With DD-PBE0, we obtain for F-doped amorphous In-Ga-O (one F_O, In:Ga = 1:2) (O site originally coordinated by two Ga at 1.94 and 1.97 Å and one In at 2.19 Å) (remark: a learned potential made the glass; not checked against measurements; one site in one model) a reaction energy of filling the O vacancy (negative if favourable) (from ½F2, charge +2 when empty and +1 when filled, Fermi level at the conduction band minimum) of -4.28 eV.
With DD-PBE0, we obtain for one Cl atom replacing one O atom in a-Ga2O3 (site: O, original bonds: O–Ga 1.90 Å, O–Ga 1.90 Å, O–Ga 1.98 Å) (remark: a learned potential made the glass; not checked against measurements; one site in one model) a reaction energy of filling the O vacancy (negative if favourable) (from ½Cl2, charge 0 when empty and +1 when filled, Fermi level at the conduction band minimum) of -0.44 eV.
With HSE06, we obtain for F-doped amorphous Ga-Zn-O (one F_O, Ga:Zn = 5:1) (site: O, original bonds: O–Ga 1.84 Å, O–Ga 1.88 Å, O–Ga 1.90 Å) (remark: a learned potential made the glass; not checked against measurements; one site in one model) a reaction energy of filling the O vacancy (negative if favourable) (from ½F2, charge 0 when empty and +1 when filled, Fermi level at the conduction band minimum) of -3.92 eV and a reaction energy of filling the O vacancy (negative if favourable) (from ½F2, charge +2 when empty and +1 when filled, Fermi level at the conduction band minimum) of -5.39 eV.
With HSE06 (relaxed in HSE06), we obtain for Cl on O's site in amorphous In-Ga-Zn oxide (In:Ga:Zn = 2:1:2) (at an O site originally bonded to Ga at 1.82 Å, In at 2.17 Å, In at 2.27 Å, In at 2.31 Å) (remark: a learned potential made the glass; not checked against measurements; one site in one model) a reaction energy of filling the O vacancy (negative if favourable) (from ½Cl2, charge 0 when empty and +1 when filled, Fermi level at the conduction band minimum) of -1.43 eV and a reaction energy of filling the O vacancy (negative if favourable) (from ½Cl2, charge +2 when empty and +1 when filled, Fermi level at the conduction band minimum) of -1.50 eV.